Cu2ScAlSe4 (copper scandium aluminum selenide) (I-42m), +1.5% biaxial strain in the (001) plane
functional: DFT-PBEsol
remark: doubtful
ε_∞ (isotropic average): 8.815
directionally averaged long-wavelength refractive index: 2.969

As1 Cs1 H1 K1 (P3m1)
functional: B1WC
lowest optical phonon frequency at Γ (imaginary shown as negative): 43.49 cm^-1

Br1 Ca1 Cl5 Mg1 Tl2 (P1)
functional: DFT-PBEsol
longest Ca–neighbour distance in the first coordination sphere: 2.852 Å

L10 MnNi (P4/mmm)
functional: DFT-HSE06
electronic density of states near the Fermi level (within about 0.4 eV): 0.264 states/eV per atom
maximum zone-centre vibrational frequency of the computational cell: 261.0 cm^-1
maximum local spin moment: 4.280 μB

TiSiP2 (Pm), on the lattice of ZrSiP2
functional: DFT-PBEsol
average nearest-neighbor distance ⟨d_NN⟩: 2.383 Å
mean Ti-site bond distance (CN = 9): 2.725 Å

Ag-Al compound AgAl7 (Cmmm)
functional: HSE12
calculated band-gap energy: 0.00 eV

ScAuSe2 (scandium gold selenide) (R3m)
functional: DFT-PBEsol
remark: without LO-TO splitting
highest optical phonon frequency at Γ: 278 cm^-1

Rh-Pt-Au-Zn compound Rh5PtAu2Zn4 (I4/mmm)
functional: DFT-PBEsol
bulk elastic modulus: 207 GPa

LuRhF6 (lutetium rhodium fluoride) (R-3)
functional: DFT-HSE06
remark: doubtful: it relaxed to a cell whose proportions differ from the given one's by over 8%
lowest optical phonon frequency at Γ (imaginary shown as negative): 74.03 cm^-1

Y-Pd-Al compound YPd2Al (P63/mmc), at 9 GPa
functional: DFT-r2SCAN
electronic density of states near the Fermi level (within about 0.2 eV): 0.521 states/eV per atom

wurtzite cadmium selenide, at 2 GPa
functional: HSE06@PBE
calculated minimum direct band gap: 1.480 eV
experimental value: CdSe (P63mc) at ambient pressure: band gap 1.8 eV (0 K)

B1 F1 Te1 (P3m1)
functional: rev-vdW-DF2
lowest optical phonon frequency at Γ (imaginary shown as negative): 180.5 cm^-1